Calculated properties

Task: estimate the r²SCAN+rVV10 result for a supported In_3 cluster on SiC(0001) (4H polytype, one terminal H on every top Si site) (most stable structure located, not reacted with the substrate) (remark: this method missed its lab check).
Answer: binding energy per atom relative to isolated adatoms (positive = bound) 0.83 eV, energy to remove one atom from the cluster as an isolated adatom 1.26 eV and binding energy per atom relative to free atoms (positive = bound) 1.18 eV

Task: estimate the RPBE result for Sb5/Ir(111) (most stable structure located, not reacted with the substrate) (remark: the same calculation in r2SCAN+rVV10 missed its lab check).
Answer: binding energy per atom relative to isolated adatoms (positive = bound) -0.18 eV, energy to remove one atom from the cluster as an isolated adatom -0.32 eV, binding energy per atom relative to free atoms (positive = bound) 3.80 eV and fragmentation energy, N → 3 + 2 atoms, both fragments adsorbed -0.55 eV

Q: What does PBEsol give for Bi_4 cluster on uncovered β-Mo2N(001) (most stable structure located, not reacted with the substrate) (remark: the same calculation in r2SCAN+rVV10 missed its lab check)?
A: The binding energy per atom relative to isolated adatoms (positive = bound) is -0.40 eV, the energy to remove one atom from the cluster as an isolated adatom is -0.24 eV, the binding energy per atom relative to free atoms (positive = bound) is 4.08 eV and the fragmentation energy, N → 2 + 2 atoms, both fragments adsorbed is 1.12 eV.

Q: What does HSE06+D3(BJ)//r²SCAN+rVV10 give for 4-atom Sn cluster on H-covered Si(100)-(2×1), each dimer atom bearing one H (most stable structure located, not reacted with the substrate) (remark: the same calculation in r2SCAN+rVV10 missed its lab check; the intact adatom is only metastable; rests on an intact structure that is metastable against reacting with the surface)?
A: The binding energy per atom relative to isolated adatoms (positive = bound) is 1.31 eV.

Q: What does r²SCAN+rVV10 give for Ru_4 cluster on TiN(111) with NH at 100% of the next-layer N sites (most stable structure located, not reacted with the substrate) (remark: this method missed its lab check; the intact adatom is only metastable; rests on an intact structure that is metastable against reacting with the surface; an idealized termination)?
A: The binding energy per atom relative to isolated adatoms (positive = bound) is 0.62 eV.

Q: What does HSE06+D3(BJ)//r²SCAN+rVV10 give for a cluster of 6 palladium atoms on hydroxylated monoclinic HfO2(-111) with terminal and bridging OH densities of 2.3 and 2.3 per nm² (most stable structure located, not reacted with the substrate) (remark: the same calculation in r2SCAN+rVV10 missed its lab check)?
A: The binding energy per atom relative to isolated adatoms (positive = bound) is 0.19 eV, the binding energy per atom relative to free atoms (positive = bound) is 2.36 eV and the fragmentation energy, N → 4 + 2 atoms, both fragments adsorbed is 1.24 eV.

Q: What does r²SCAN+rVV10 give for the TaC(100)-supported Bi_4 cluster (bare support) (most stable structure located, not reacted with the substrate) (remark: this method missed its lab check)?
A: The binding energy per atom relative to isolated adatoms (positive = bound) is -0.20 eV, the energy to remove one atom from the cluster as an isolated adatom is -0.10 eV, the binding energy per atom relative to free atoms (positive = bound) is 2.72 eV and the fragmentation energy, N → 2 + 2 atoms, both fragments adsorbed is -0.17 eV.

Task: estimate the PBEsol result for a cluster of 6 Ru atoms on the clean rutile TiO2(110) surface (most stable structure located, not reacted with the substrate) (remark: the same calculation in r2SCAN+rVV10 missed its lab check; the intact adatom is only metastable; depends on the slab's thickness).
Answer: binding energy per atom relative to isolated adatoms (positive = bound) 1.95 eV and energy to remove one atom from the cluster as an isolated adatom 3.13 eV

Q: What does r²SCAN+rVV10 give for SiO2(101)-supported Al_6 (α-cristobalite phase, 2.4 –OSiMe3 and 2.4 –OH per nm² of surface) (most stable structure located, not reacted with the substrate) (remark: this method missed its lab check; may include a change of the surface itself; an atom lies within the surface; includes the cost of raising sunken adatoms to the surface; rests on an intact structure that is metastable against reacting with the surface)?
A: The binding energy per atom relative to isolated adatoms (positive = bound) is 1.36 eV and the energy to remove one atom from the cluster as an isolated adatom is 2.12 eV.

Q: What does RPBE give for a cluster of 6 Pd atoms on W(110) precovered with 0.5 ML of O at threefold sites in a (2×1) pattern (most stable structure located, not reacted with the substrate) (remark: the same calculation in r2SCAN+rVV10 missed its lab check; a larger cell may hold a lower, longer shape; the flat form isn't level)?
A: The binding energy per atom relative to isolated adatoms (positive = bound) is -0.27 eV and the binding energy per atom relative to free atoms (positive = bound) is 2.80 eV.

Task: estimate the r²SCAN+rVV10 result for a 4-atom Ta nanocluster on β-Si3N4(10-10) whose surface holds 4.5 NH2 and 4.5 NH per nm² (most stable structure located, not reacted with the substrate) (remark: this method missed its lab check; may include a change of the surface itself; rests on an intact structure that is metastable against reacting with the surface).
Answer: binding energy per atom relative to isolated adatoms (positive = bound) 2.98 eV, energy to remove one atom from the cluster as an isolated adatom 4.25 eV, energy per metal atom referenced to the bulk phase of the metal 3.41 eV, binding energy per atom relative to free atoms (positive = bound) 4.89 eV and fragmentation energy, N → 2 + 2 atoms, both fragments adsorbed 5.72 eV

Q: What does r²SCAN+rVV10 give for a cluster of 3 Sb atoms on Mo(110) precovered with 0.5 ML of O at threefold sites in a (2×1) pattern (lowest-energy configuration found, surface reaction allowed) (remark: this method missed its lab check; it reacts with the surface, and a lower structure may well be missing)?
A: The binding energy per atom relative to isolated adatoms (positive = bound) is 0.42 eV and the binding energy per atom relative to free atoms (positive = bound) is 3.72 eV.

Task: estimate the rev-vdW-DF2 result for a 2-atom Sb nanocluster on a single-layer 1T-PtSe2 nanosheet (most stable structure located, not reacted with the substrate) (remark: the same calculation in r2SCAN+rVV10 missed its lab check; the intact adatom is only metastable).
Answer: binding energy per atom relative to isolated adatoms (positive = bound) 1.11 eV and energy to remove one atom from the cluster as an isolated adatom 2.22 eV

Task: estimate the r²SCAN+rVV10 result for an adsorbed zinc cluster of 2 atoms on single-layer WS2 (most stable structure located, not reacted with the substrate) (remark: this method missed its lab check).
Answer: binding energy per atom relative to isolated adatoms (positive = bound) 0.10 eV, energy to remove one atom from the cluster as an isolated adatom 0.20 eV, energy per metal atom referenced to the bulk phase of the metal 1.42 eV and binding energy per atom relative to free atoms (positive = bound) 0.27 eV

Task: estimate the rev-vdW-DF2 result for a 4-atom Re cluster on monolayer MoSe2 (lowest form found, unreacted with the surface) (remark: the same calculation in r2SCAN+rVV10 missed its lab check; rests on an intact structure that is metastable against reacting with the surface).
Answer: binding energy per atom relative to isolated adatoms (positive = bound) 2.90 eV, energy to remove one atom from the cluster as an isolated adatom 4.16 eV, energy per metal atom referenced to the bulk phase of the metal 3.79 eV, binding energy per atom relative to free atoms (positive = bound) 4.29 eV and fragmentation energy, N → 2 + 2 atoms, both fragments adsorbed 4.63 eV

Q: What does rev-vdW-DF2 give for the InP(110)-supported Sb_5 cluster (bare support) (most stable structure located, not reacted with the substrate) (remark: the same calculation in r2SCAN+rVV10 missed its lab check)?
A: The binding energy per atom relative to isolated adatoms (positive = bound) is 0.71 eV, the energy to remove one atom from the cluster as an isolated adatom is 0.47 eV, the binding energy per atom relative to free atoms (positive = bound) is 2.89 eV and the fragmentation energy, N → 3 + 2 atoms, both fragments adsorbed is 1.40 eV.